Calculated properties

gas-phase dissociative ionization e⁻ + GeMe2F → GeMe2⁺ + F + 2 e⁻ by ωB97M-V//ωB97X-D3(BJ) (remark: not checked against measurements) => thermodynamic threshold (T = 0 K) 12.14 eV
Ir(CH2CHCH2)(CO)3* dissociation into Ir(CO)3* and CH2CHCH2* on Ir(211) by r²SCAN+rVV10//rev-vdW-DF2 (remark: the same calculation in rev-vdW-DF2 missed its lab check; it probably has a faster way to split) => intrinsic activation energy of the surface step, from the adsorbed reactant 0.33 eV, ETS − E(gas-phase reactant) -4.39 eV
α-quartz SiO2(0001) with 9.7 geminal silanols per nm², etch step (*O)Si(OH)3 + H2O(g) → *OH + Si(OH)4(g) (H2O breaking the last Si-O back bond; once the site has reacted with 1 H2O), 1.44 nm² cell by RPBE//r²SCAN+rVV10 (remark: r2SCAN+rVV10 missed its lab check on barriers; a higher saddle may lie on the way) => activation energy Ea with respect to the adsorbed reactant state 1.56 eV, transition state energy ETS referenced to the free reactants 1.27 eV, reverse activation barrier with respect to the adsorbed final state 1.53 eV
monoclinic hafnium dioxide, Mo_i defect, charge -3, spin 1/2, about C1 symmetry, nucleus: O with 3 Hf at 2.05 to 2.10 Å, 2.97 Å from the atom with the most spin by r²SCAN on HSE06 geometries (remark: this charge is never the stable one) => ¹⁷O NQCC 0.76 MHz, ∫(ρ↑ − ρ↓) dV over the atom's Voronoi cell 0.074 electrons
reaction SbOCl2⁺(g, rearranged) → SbCl2(g) + O⁺(g) by ωB97M-V//ωB97X-D3(BJ) (remark: not checked against measurements) => energy of dissociation at 0 K 7.45 eV
gas-phase abstraction Cu(iPr-amd) + CH3 → Cu(CH3CH(CH3)NC(CH2)NCH(CH3)CH3) + CH4, iPr-amd: N,N'-diisopropylacetamidinate by ωB97X-D3(BJ) => reaction entropy change ΔS at 298 K and a pressure of 1 bar -14.4 J/(mol K), reaction zero-point energy change ΔE_ZPE 3.5 kJ/mol
amorphous InGaZnO4, Zn atom (bonded to 4 O; 3.48 Å from the defect) at an O vacancy holding two H (charge 0; as two H on metals; the missing O was bonded to 2 In, 1 Ga and 1 Zn; nearest metals In at 2.1 Å, Zn at 2.2 Å, Ga at 2.3 Å, In at 2.6 Å and Zn at 3.0 Å) by HSE06 on r²SCAN geometries (remark: such values missed their lab check; a learned potential made the glass) => ⁶⁷Zn C_Q -17.2 MHz
adsorbate-free Ru (0001) facet, C atom (in C3H9Si; bonded to 3 H and Si) of reacted SiHMe3 (split into C3H9Si (on Ru) and H (on Ru)), adsorbed at a surface density of 0.99 × 10¹⁴ per cm² by PBEsol ΔSCF on r²SCAN+rVV10 geometries (remark: its lab check passed, but had no case like this; other products may be lower) => Fermi-referenced C 1s XPS binding energy calibrated to a single measured peak 283.60 eV
first transition state in the aqueous cleavage of the Si-O bond of Si(OH)3-OH by NH2OH (by its O), 3 further explicit waters, etchant at 1 mol/L, associative path; at this point: Si-O forms by B3LYP-D4/C-PCM => Si(central)–O(leaving) bond length 1.639 Å, magnitude of the unstable-mode frequency 150 cm⁻¹, length of the partially formed Si-O bond 2.309 Å, entering group–reaction centre–leaving group angle 86 °
gaseous CClI3, name: chlorotriiodomethane by r²SCAN-D4//ωB97X-D3(BJ) (remark: this method's mean absolute error is over its lab check's limit) => vertical IP 8.65 eV
gas-phase dissociation Si(OH)(OMe)3 → Si(OH)(OMe)2 + OCH3 by B2GP-PLYP-D3(BJ)//ωB97X-D3(BJ) (remark: not checked against measurements) => energy required to break the bond at T = 0 K 5.31 eV
bare buckled-dimer Si(100)-p(2×2) surface, band of the rock of CH3 bonded to C (mixed with the C-C stretch of CH3 bonded to C; rock of CH3 bonded to N; the 2nd highest in wavenumber of 4 such; 5 modes per cell) at the reacting site after the step Hf(NEtMe)4 → Hf(NEtMe)3* + NEtMe*, lateral cell size 1.2 nm² by r²SCAN+rVV10 (remark: the product may have lower forms) => harmonic freq. (intensity-weighted avg.) 1089 cm⁻¹
amorphous In-Ga-Zn-O (In:Ga:Zn = 4:2:3), Ga atom (bonded to 4 O at 1.83 to 1.88 Å), undefected host, quenched structure no. 2 by HSE06 on r²SCAN geometries (remark: such values missed their lab check; a learned potential made the glass) => nuclear quadrupole coupling constant C_Q of ⁷¹Ga 6.5 MHz
HfSiO4 (I41/amd), Si on Hf's site next to a vacancy of O, charge +2, Cs symmetry, local vibrational mode: the 2nd highest of 5, mostly of atoms other than the defect's Si, in a phonon gap by r²SCAN => fractional contribution of a nearby silicon atom to the kinetic energy of the mode (4th highest of 4 such contributions) 0.03, mode KE fraction on one nearby O 0.02
diamond-cubic Ge (Fd-3m), C on Ge's site next to P on Ge's site, at the measured lattice, charge -1 by r²SCAN => mean Bader charge on 3 Ge atoms at 2.6 Å from the defect centre 0.46 e, mean Bader charge on 3 Ge atoms at 3.3 Å from the defect centre 0.16 e, mean Bader charge on 5 Ge atoms at 3.9 Å from the defect centre -0.01 e, mean Bader charge on 3 Ge atoms at 4.8 Å from the defect centre -0.01 e, mean Bader charge on 2 Ge atoms at 4.9 Å from the defect centre -0.01 e, mean Bader charge on 3 Ge atoms at 5.5 Å from the defect centre -0.01 e
a 4-atom Ti cluster on monolayer WS2, lowest form found, unreacted with the surface by rev-vdW-DF2 (remark: the same calculation in r2SCAN+rVV10 missed its lab check) => energy gain per atom on clustering of isolated adatoms (positive if clustering is favourable) 1.48 eV, formation energy per atom relative to the bulk metal 1.75 eV, Eb/n relative to isolated gas-phase atoms (positive = bound) 3.64 eV
regular As-As bond with added 2 H near the interface of Al2O3 on As-terminated In0.5Ga0.5As(001), depth 1.2 Å in the In0.5Ga0.5As, upper As-terminated (001) face against Al2O3, interface 1 by r²SCAN (remark: one site in one model; one charge is only metastable; includes a wider rearrangement of the stack; the same calculation in HSE06 missed its lab check) => (+2/+1) charge transition level above the VBM of In0.5Ga0.5As 0.51 eV
cubic BN (boron nitride) (F-43m, No. 216), (110) APB, translated parallel to the fault from the ideal position, compressed 3% perpendicular to it at constant stress, mechanical work included by r²SCAN => dilatation normal to the fault plane 0.061 Å
Si2N2O (Cmc21), Fe on Si's site, charge 0, spin 2, about C1 symmetry, nucleus: Si with 1 O at 1.62 Å and 3 N at 1.72 to 1.73 Å, 3.14 Å from the atom with the most spin by DD-PBE0 on HSE06 geometries (remark: the isotropic part lacks core polarization) => ²⁹Si Fermi contact term -4.50 MHz, silicon-29 dipolar hyperfine coupling constant (A∥ − A_iso)/2 -0.72 MHz
Fe + Y system (two neutral atoms in free space), spin treatment: unrestricted, state: lowest found by scalar-relativistic r²SCAN => expectation value of S² at a separation of 0.25 Å 0.76, expectation value of S² at a separation of 0.3 Å 0.76, expectation value of S² at a separation of 0.35 Å 3.76, expectation value of S² at a separation of 0.4 Å 3.76, expectation value of S² at a separation of 0.45 Å 3.75, expectation value of S² at a separation of 0.5 Å 0.85
Be + Y system (two neutral atoms in free space), lowest electronic state found, relative to the separated-atom limit by scalar-relativistic LDA (remark: not checked against measurements) => V(r = 0.35 Å) 974.6 eV, V(r = 0.4 Å) 697.1 eV, V(r = 0.45 Å) 507.5 eV, V(r = 0.5 Å) 377.2 eV, V(r = 0.6 Å) 221.8 eV, V(r = 0.7 Å) 139.1 eV
Co + Nb system (two neutral atoms in free space), lowest electronic state found, relative to the separated-atom limit by scalar-relativistic ωB97M-V (remark: not checked against measurements) => V(r = 0.6 Å) 985.3 eV, V(r = 0.7 Å) 531.0 eV, V(r = 0.8 Å) 293.0 eV, V(r = 0.9 Å) 167.8 eV, V(r = 1 Å) 98.47 eV, V(r = 1.1 Å) 57.76 eV
gaseous PI, name: phosphorus monoiodide by binary-encounter-Bethe (BEB) theory on Hartree-Fock orbitals with an ωB97M-V threshold (remark: not checked against measurements) => total ionization cross section at an incident electron energy of 70 eV 8.96 Å², total ionization cross section at an incident electron energy of 100 eV 8.13 Å², total ionization cross section at an incident electron energy of 200 eV 5.83 Å², total ionization cross section at an incident electron energy of 500 eV 3.17 Å², total ionization cross section at an incident electron energy of 1000 eV 1.86 Å²
gaseous TiF2(OH)2, name: difluorodihydroxotitanium by CCSD(T)//ωB97X-D3(BJ) (remark: not checked against measurements) => vertical IP 12.58 eV, adiabatic ionization energy 11.49 eV, vertical electron affinity EA_v -0.09 eV, adiabatic electron affinity 0.92 eV